First-principles data

clean TiN (100) facet, reaction Mo(CO)6 → Mo(CO)5* + CO* at a full inhibitor layer of butylamine (bound by BuNH2 → C4H10N* + ½ H2; 5.6 per nm²), in-plane cell area 1.78 nm²; rev-vdW-DF2//r2SCAN+rVV10 (remark: not checked against measurements; from a constrained structure, not a true saddle; its electronic state is in doubt); energy barrier with respect to the adsorbed state: 4.34 eV
amorphous SiO2 with 4.1 OH per nm², H2 adsorbed on a full inhibitor layer of butyltrihydroxysilane (bound by Si(nBu)(OH)3 + H* → SiC4H11O2* + H2O; 2.8 per nm²), 1.45 nm² cell; transition-state theory on optB88-vdW//r2SCAN+rVV10 (remark: r2SCAN+rVV10 missed its lab check on layers' densities and losses; one patch of a glass that a learned potential made; the slab has a lower form); Arrhenius activation energy of molecular desorption at 250 °C: 0.03 eV; log10 k$_{des}$ (k$_{des}$ in s⁻¹) for desorption of the intact molecule at 150 °C: 12.1; log10 k$_{des}$ (k$_{des}$ in s⁻¹) for desorption of the intact molecule at 250 °C: 12.2; log10 k$_{des}$ (k$_{des}$ in s⁻¹) for desorption of the intact molecule at 350 °C: 12.3; log10 k$_{des}$ (k$_{des}$ in s⁻¹) for desorption of the intact molecule at 450 °C: 12.3
bare (10-10) face of ruthenium, reaction Ru(EtCp)2 → Ru(EtCp)* + EtCp* (Ru(EtCp)2 = bis(ethylcyclopentadienyl)ruthenium), in-plane cell area 0.92 nm²; optB88-vdW//r2SCAN+rVV10 (remark: r2SCAN+rVV10 missed its lab check on barriers; a higher saddle may lie on the way; crowded by its periodic images; its electronic state is in doubt; r2SCAN+rVV10's magnetism here may be an artefact; the saddle may be that of another motion); apparent activation energy relative to the separated reactants: -2.76 eV
unpassivated (111)-oriented CoSi$_{2}$ with a terminal Si-Co-Si trilayer, MoCl5 adsorbed on a full inhibitor layer of (dimethylamino)trimethylsilane (bound by SiMe3(NMe2) → SiC5H14N* + H*; 2.7 per nm²), less one molecule per cell,, surface cell area 1.10 nm², p = 10 Pa; transition-state theory on optB88-vdW//r2SCAN+rVV10 (remark: not checked against measurements; the adsorbed precursor is ionized, so this holds only at about one per cell; with estimated vibrations); log₁₀ of the equilibrium fractional surface coverage of the undissociated molecule at 400 °C, reactions excluded: -2.1
aminated monoclinic HfO2(001), with 3.8 bridging NH2 and 3.8 bridging OH per nm², reaction N-H* + RuO4 → N-RuO3(OH)* (with one of the surface's N pulled off it and onto the Ru in the product's settled form), 1.06 nm² cell, gas at 10 Pa; transition-state theory on rev-vdW-DF2//r2SCAN+rVV10 (remark: this method missed its lab check on sticking probabilities; includes a rearrangement of the surface; the slab has a lower form); Arrhenius activation energy for reaction from the adsorbed state (250 °C): 1.43 eV; log10(k/s⁻¹) from the adsorbed state at 250 °C: 0.3; log10(forward TOF / s⁻¹) at 250 °C, without the back reaction: -7.2
bare W(110), reaction C8H17S* → C8H17* + S* at a full inhibitor layer of 1-octanethiol (bound by OctSH → C8H17S* + ½ H2; 6.1 per nm²), 1.48 nm² cell; transition-state theory on rev-vdW-DF2//r2SCAN+rVV10 (remark: r2SCAN+rVV10 missed its lab check on layers' densities and losses; with estimated vibrations); forward activation energy from the Arrhenius equation at 250 °C: 0.59 eV; log10 k$_{fwd}$ (k$_{fwd}$ in s⁻¹) at 250 °C: 7.4; log10(forward TOF / s⁻¹) at 250 °C, without the back reaction: 7.4
wurtzite CoO(0001) with 5.7 bridging OH per nm² (a model of native cobalt oxide), reaction Mo(cht)(CO)3 → Mo(cht)(CO)2* + CO (Mo(cht)(CO)3 = tricarbonyl(cycloheptatriene)molybdenum), in-plane cell area 1.40 nm²; HSE06-D3(BJ)//r2SCAN+rVV10 (remark: r2SCAN+rVV10 missed its lab check on barriers; an approximate top, which may be no true saddle; includes a rearrangement of the surface; the adsorbed molecule has a nearly broken bond; the saddle may be that of another motion); energy barrier with respect to the adsorbed state: 1.89 eV
β-Si3N4(0001) with 6.0 OH and 6.0 NH per nm², carrying the product of O-H* + Ru(EtCp)(dmpd) → O-Ru(EtCp)* + Hdmpd, reaction Ru(EtCp)* + H2 → RuH* + EtCpH, 1.50 nm² cell; HSE06-D3(BJ)//r2SCAN+rVV10 (remark: not checked against measurements; the reference surface relaxed to a lower form; the slab has a lower form); reaction energy to the adsorbed products, relative to the separated reactants: 0.17 eV
Cu2O(100) with 5.6 bridging OH per nm² (a model of copper's native oxide), carrying the product of Ru(chd)(CO)3 → Ru(chd)(CO)2* + CO, H2 adsorbed, in-plane cell area 1.43 nm²; HSE06-D3(BJ)//r2SCAN+rVV10 (remark: not checked against measurements); molecular adsorption energy, E(surface + molecule) − E(surface) − E(molecule): -0.12 eV
bare (0001) face of cobalt, reaction Ru(chd)(CO)3 → C9H7O3Ru* + H* (by C-H scission; Ru(chd)(CO)3 = tricarbonyl(1,3-cyclohexadiene)ruthenium), in-plane cell area 0.84 nm²; r2SCAN+rVV10; C–H separation at the saddle point for the bond that breaks: 1.55 Å; TS imaginary frequency (lower bound): 976 cm⁻¹; zero-point vibrational energy (ZPVE) correction to the transition-state energy vs separated reactants: -0.28 eV
bare (111) face of copper, reaction Hf(MeCp)2Me2 → Hf(MeCp)Me2* + MeCp* (Hf(MeCp)2Me2 = dimethylbis(methylcyclopentadienyl)hafnium), in-plane cell area 1.48 nm²; optB88-vdW//r2SCAN+rVV10 (remark: r2SCAN+rVV10 missed its lab check on barriers; the saddle may be that of another motion); energy barrier with respect to the adsorbed state: 1.48 eV; apparent activation energy relative to the separated reactants: 0.46 eV
Mo(110), with half a layer of O in threefold hollows (2×1), reaction Ru(tmm)(CO)3 → Ru(tmm)(CO)2* + CO* (Ru(tmm)(CO)3 = tricarbonyl(trimethylenemethane)ruthenium), 1.12 nm² cell, gas at 10 Pa; transition-state theory on r2SCAN+rVV10 (remark: this method missed its lab check on sticking probabilities; a lower, reacted state exists); log10(A / s⁻¹) for the reaction from the adsorbed state at 250 °C: 13.8; log10(k/s⁻¹) from the adsorbed state at 250 °C: 8.1
bare Rh(111), reaction MoO2Cl2 → MoOCl2* + O*, 0.99 nm² cell, gas at 10 Pa; transition-state theory on rev-vdW-DF2//r2SCAN+rVV10 (remark: this method missed its lab check on sticking probabilities; its electronic state is in doubt; r2SCAN+rVV10's magnetism here may be an artefact; the product can fall back, so it assumes a further step that takes 1 s; with estimated vibrations); log10 of the net rate per site in s⁻¹ at 150 °C, for this reaction in the absence of competing ones: -4.1; log10 of the net rate per site in s⁻¹ at 250 °C, for this reaction in the absence of competing ones: -3.4; log10 of the net rate per site in s⁻¹ at 350 °C, for this reaction in the absence of competing ones: -2.9; log10 of the net rate per site in s⁻¹ at 450 °C, for this reaction in the absence of competing ones: -3.6
uncovered WC(0001) terminated by W, reaction Ru(EtCp)2 → C14H17Ru* + H* (by C-H scission; Ru(EtCp)2 = bis(ethylcyclopentadienyl)ruthenium) at a full inhibitor layer of (dimethylamino)trimethylsilane (bound by SiMe3(NMe2) → SiC4H12N* + CH3*; 1.1 per nm²), surface cell area 0.88 nm², p = 10 Pa; transition-state theory on rev-vdW-DF2//r2SCAN+rVV10 (remark: not checked against measurements; an unconfirmed saddle; crowded by its periodic images; with estimated vibrations); Arrhenius activation energy for reaction from the adsorbed state (250 °C): 0.43 eV; log10(k/s⁻¹) from the adsorbed state at 250 °C: 9.3
amorphous TiO$_{2}$ film surface with an areal OH density of 4.1/nm², reaction Ru(cymene)(chd) → Ru(cymene)* + chd (Ru(cymene)(chd) = (1,3-cyclohexadiene)(p-cymene)ruthenium), surface cell area 1.46 nm², p = 10 Pa; transition-state theory on rev-vdW-DF2//r2SCAN+rVV10 (remark: this method missed its lab check on sticking probabilities; a higher saddle may lie on the way; a lower path may exist; a spin crossing wasn't calculated; one patch of a glass that a learned potential made; the saddle covers only part of the step); log10 of the net rate per site in s⁻¹ at 150 °C, for this reaction in the absence of competing ones: -11.8; log10 of the net rate per site in s⁻¹ at 250 °C, for this reaction in the absence of competing ones: -9.7; log10 of the net rate per site in s⁻¹ at 350 °C, for this reaction in the absence of competing ones: -8.3; log10 of the net rate per site in s⁻¹ at 450 °C, for this reaction in the absence of competing ones: -7.3
bare Ir(111), reaction MoO2Cl2 → MoO2Cl* + Cl* at a full inhibitor layer of aniline (bound by aniline → aniline*; 1.3 per nm²), less one molecule per cell,, 1.59 nm² cell, gas at 10 Pa; transition-state theory on r2SCAN+rVV10 (remark: not checked against measurements; an unconfirmed saddle; with estimated vibrations); Arrhenius activation energy for reaction from the adsorbed state (400 °C): 0.61 eV; log10(A / s⁻¹) for the reaction from the adsorbed state at 400 °C: 13.2; log10(k/s⁻¹) from the adsorbed state at 400 °C: 8.7; log10(k$_{rev}$/s⁻¹) at 400 °C: 6.5; log10(forward TOF / s⁻¹) at 400 °C, without the back reaction: 4.2
Si(100)-(2×1), with one H on each dimer atom, carrying the product of Mo(cht)(CO)3 → Mo(cht)(CO)2* + CO, reaction Mo(cht)(CO)2* + H2 → Mo(cht)(CO)(H2)* + CO, surface cell area 1.18 nm², p = 10 Pa; transition-state theory on rev-vdW-DF2//r2SCAN+rVV10 (remark: not checked against measurements; the saddle may be that of another motion; with estimated vibrations); log10(k/s⁻¹) from the adsorbed state at 250 °C: -4.8
Si0.5Ge0.5(100), with OH on each dimer's Si and H on its Ge, on alternate sides of the row versus amorphous SiO2 with 4.1 OH per nm², initial uptake of tricarbonyl(trimethylenemethane)ruthenium with no inhibitor, precursor pressure at the surface 10 Pa; transition-state theory on ωB97M-V//r2SCAN+rVV10 (no better than guessing on published processes) (remark: r2SCAN+rVV10 missed its lab check on sticking probabilities; first steps on ideal surfaces, not a film's selectivity; one patch of a glass that a learned potential made; the reference surface relaxed to a lower form; the slab has a lower form; this approach missed its lab check on selectivity; uptake on hydroxylated SiGe is rough); log₁₀ of the hydroxylated SiGe-to-SiO$_{2}$ uptake rate ratio at 150 °C: -6.2; log₁₀ of the hydroxylated SiGe-to-SiO$_{2}$ uptake rate ratio at 250 °C: -4.5
amorphous MoO$_{3}$ with 4.1 × 10¹⁴ OH/cm² (model of Mo native oxide), reaction O-[C6H11]* + Hf(NMe2)4 → O-Hf(NMe2)3* + [C6H11]NMe2 (Hf(NMe2)4 = tetrakis(dimethylamido)hafnium) at a full inhibitor layer of 3-hexyne (bound by hexyne + H* → C6H11*; 2.7 per nm²), less one molecule per cell,, surface cell area 1.46 nm², p = 10 Pa; transition-state theory on r2SCAN+rVV10 (remark: not checked against measurements; from a constrained structure, not a true saddle; its electronic state is in doubt; one patch of a glass that a learned potential made; with estimated vibrations); log10 of the net rate per site in s⁻¹ at 150 °C, for this reaction in the absence of competing ones: -4.1; log10 of the net rate per site in s⁻¹ at 250 °C, for this reaction in the absence of competing ones: -4.0; log10 of the net rate per site in s⁻¹ at 350 °C, for this reaction in the absence of competing ones: -3.9